Computed values

[r2SCAN meta-GGA] CsH3P2O6 (P-1, no. 2), at 300 K: lattice thermal conductivity within one 100 nm grain (a) = 1.0 W/(m K), lattice thermal conductivity within one 100 nm grain (b) = 1.3 W/(m K), lattice thermal conductivity within one 100 nm grain (c) = 0.64 W/(m K)
[r2SCAN+SOC] scheelite-type LiBiF4, p-type transport: highest power factor over relaxation time (300 K) = 9.8 ×10¹⁰ W/(m K² s), highest power factor over relaxation time (600 K) = 20 ×10¹⁰ W/(m K² s), highest power factor over relaxation time (900 K) = 24 ×10¹⁰ W/(m K² s)
[r2SCAN meta-GGA] In3PO4 (P6_3, no. 173) (remark: signs depend on the cell's orientation): electrons' part of the Pockels coefficient (r51) = 0.27 pm/V, electrons' part of the Pockels coefficient (r33) = 1.88 pm/V, electrons' part of the Pockels coefficient (r13) = 0.38 pm/V, electrons' part of the Pockels coefficient (r41) = 0.00 pm/V
[HSE06+SOC] La3SiN4F (Pnma, no. 62), p-type transport: Seebeck coefficient at 900 K (doping 1e+18 per cm³) = 730 μV/K, Seebeck coefficient at 900 K (doping 1e+19 per cm³) = 532 μV/K, Seebeck coefficient at 900 K (doping 1e+20 per cm³) = 334 μV/K, Seebeck coefficient at 900 K (doping 1e+21 per cm³) = 134 μV/K
[r2SCAN+rVV10] CsSm2Ag3Te5 (Cmcm, no. 63): mean on site force constant (Cs) = 31 N/m, mean on site force constant (Ag) = 44 N/m, mean on site force constant (Sm) = 85 N/m, mean on site force constant (Te) = 89 N/m
[r2SCAN meta-GGA] LaMg2TaN4 (Pmn2_1, no. 31), at 300 K: lattice thermal conductivity = 8.8 W/(m K), isotopically pure lattice thermal conductivity = 8.9 W/(m K), lattice thermal conductivity in 100 nm grains = 4.5 W/(m K), lattice thermal diffusivity = 4.2 mm²/s, isochoric heat capacity = 2.09 MJ/(m³ K), heat capacity weighted anharmonic linewidth percent of frequency = 1.2
[r2SCAN meta-GGA] BaPr2Sc2O7 (P4_2/mnm, no. 136), at 600 K: frequency below which heat is carried in 100 nm grains (50%) = 56 cm-1, frequency below which heat is carried in 100 nm grains (90%) = 303 cm-1
[r2SCAN meta-GGA] ordered Hf0.125Ti0.875N (Fm-3m, no. 225), at 600 K: frequency below which heat is carried (50%) = 93 cm-1, frequency below which heat is carried (90%) = 207 cm-1